Calculated properties

Task: estimate the DFT (PBEsol) result for Ca at the Σ3 (110) twist grain boundary in bcc Mo (one solute atom per 0.84 nm²) (remark: only its sign in r2SCAN was checked against measurements).
Answer: Rice-Wang change in cleavage work per impurity atom (negative when embrittling), impurity at its minimum-energy site on either cleaved surface -3.75 eV

Q: What does DFT (PBEsol) give for Rh-doped Cu Σ5 (310)[001] symmetric tilt grain boundary (fcc) (one solute atom per 0.81 nm²) (remark: only its sign in r2SCAN was checked against measurements)?
A: The Rice-Wang change in cleavage work per impurity atom (negative when embrittling), impurity at its minimum-energy site on either cleaved surface is 0.29 eV.

Q: What does RPBE give for interstitial N at the coincidence interface of Si-terminated NiSi2(111) with N-terminated TiN(111) (one solute atom per 0.88 nm², matched at 7:12 surface cells, rotated by 10.9°, TiN strained by -2.8% and -2.8%) (remark: the same calculation in r2SCAN missed its lab check; an idealized interface, with no sites tried inside the TiN; the fracture surfaces are metastable; the conductor would break within itself first)?
A: The effect of solute on work of separation, per solute atom, Rice-Wang (positive = cohesion-enhancing, negative = embrittling), TiN-side fracture surface carrying the solute is 0.20 eV.

Task: estimate the DFT (PBEsol) result for interstitial N at the metastable form of the coincidence interface of NiAl(110) with N-terminated wurtzite AlN(000-1) (one solute atom per 0.93 nm², matched at 8:11 surface cells, rotated by 12.4°, AlN strained by 3.7% and -2.7%) (remark: the same calculation in r2SCAN missed its lab check; an idealized interface, with no sites tried inside the AlN; the clean interface may be only metastable; may depend strongly on the coverage; the conductor would break within itself first; the fracture surfaces are metastable; includes a transfer of charge that parted faces wouldn't have).
Answer: effect of solute on work of separation, per solute atom, Rice-Wang (positive = cohesion-enhancing, negative = embrittling), AlN-side fracture surface carrying the solute -0.62 eV